Simulation summary

compound & space group & case & method & result \\
\hline
Cl$_{6}$K$_{2}$Si & Fm-3m & - & PBEsol & lowest optical phonon at the zone centre (negative if imaginary) 21.59 cm⁻¹; mean electronic relative permittivity 2.897; long-wavelength refractive index (mean over directions) 1.702; birefringence (extraordinary less ordinary index) 0.000 \\
AgC$_{2}$SnTi$_{4}$ & P-6m2 & - & PBEsol & lowest optical phonon at the zone centre (negative if imaginary) 60.20 cm⁻¹; resistivity from phonons at 300 K (in the basal plane) 26.58 μΩ cm; resistivity from phonons at 300 K (along c) 86.45 μΩ cm; electron-phonon coupling constant λ 0.383; electrons' mean free path at 300 K 5.719 nm \\
Al$_{3}$GaIn$_{4}$O$_{12}$ & P-1 & - & SevenNet-0 (machine-learned potential) & lowest optical phonon at the zone centre (negative if imaginary) 91.26 cm⁻¹ \\
bismuth dioxide & C2/c & uniaxially strained by +2% along [001] & PBEsol & lowest optical phonon at the zone centre (negative if imaginary) 52.09 cm⁻¹; mean electronic relative permittivity 7.326; long-wavelength refractive index (mean over directions) 2.707 \\
AgBaSr & I4mm & - & PET-MAD-S 1.6 (machine-learned potential) & lowest optical phonon at the zone centre (negative if imaginary) 52.40 cm⁻¹ \\
BiS$_{3}$Sc & R3c & - & r2SCAN & lowest optical phonon at the zone centre (negative if imaginary) 49.86 cm⁻¹ \\
Al$_{2}$LaPt$_{2}$ & P4/mmm & constrained to the LaPt$_{2}$Zn$_{2}$ lattice & PBEsol & lowest optical phonon at the zone centre (negative if imaginary) 92.03 cm⁻¹; resistivity from phonons at 300 K (in the basal plane) 16.50 μΩ cm; resistivity from phonons at 300 K (along c) 49.53 μΩ cm; electron-phonon coupling constant λ 0.635; electrons' mean free path at 300 K 4.999 nm \\
YInAl2N4 & I-4 & - & PBEsol & lowest optical phonon at the zone centre (negative if imaginary) 162.6 cm⁻¹; mean electronic relative permittivity 6.249; long-wavelength refractive index (mean over directions) 2.500; birefringence (extraordinary less ordinary index) -0.059 \\
OV$_{2}$ & P-3m1 & - & PET-MAD-S 1.6 (machine-learned potential) & lowest optical phonon at the zone centre (negative if imaginary) -97.08 cm⁻¹ \\
YNi3Cu2 & P6/mmm & +0.75% biaxial strain in the (0001) plane & r2SCAN & lowest optical phonon at the zone centre (negative if imaginary) 63.28 cm⁻¹ \\
ScAgSe2 & R3m & -1.5% uniaxial strain along [0001] & PBEsol & lowest optical phonon at the zone centre (negative if imaginary) 56.24 cm⁻¹; mean electronic relative permittivity 10.44; long-wavelength refractive index (mean over directions) 3.231 \\
Ce4Mn4SiGe3 & I4mm & at 5 GPa & r2SCAN & lowest optical phonon at the zone centre (negative if imaginary) 69.67 cm⁻¹ \\